Simulation summary

At the DFT-LDA level, the (112̄0) surface of ordered In₀.₅Al₀.₅As (space group P3m1) (4.1 Å thick layer) shows an electron affinity χ of 3.7 eV.
According to HSE06 hybrid DFT, the (100) surface of Gd2S3-type Sc2O3 (space group Pnma) (5.6 Å film) has an electron affinity χ of 2.5 eV.
According to DFT (PBEsol), the (110) surface of CsPSSe₂ (space group Immm) (11.4 Å thick layer) has an electron affinity χ of 3.5 eV.
According to DFT (PBEsol), the (010) surface of ordered In₀.₈Al₀.₂P₀.₄Sb₀.₆ (space group Imm2) (4.4 Å thick layer) has an electron affinity χ of 4.1 eV.
At the r2SCAN meta-GGA level, the (110) surface of chalcopyrite silver gallium sulfide (16.0 Å thick layer) shows an electron affinity χ of 4.2 eV.
At the DFT-LDA level, the (010) surface of ordered Mg₀.₂₅Zn₀.₇₅Se₀.₂₅Te₀.₇₅ (space group Cm) (8.5 Å thick layer) shows an electron affinity χ of 3.8 eV.
At the HSE06 hybrid DFT level, the (010) surface of Ba₂Bi₂O₂Te₃ (space group C2/m) (4.3 Å thick layer) shows an electron affinity χ of 2.7 eV.
At the DFT (PBEsol) level, the (010) surface of MgZn3SSe3 (space group Cm) (8.0 Å film) shows an electron affinity χ of 3.7 eV.